- interstitial O near the a-HfO2/a-SiO2 interface, 3.4 Å deep in the amorphous HfO2 measured from interface #2, number of bonds: 2 to O for charge +2 e, 4 to Hf for charge -2 e: HSE06 (remark: one site in one model; its depth differs with its charge; this method missed its lab check) isotropic O-17 hyperfine coupling of the atom with the most spin (charge state +1) -49.6 MHz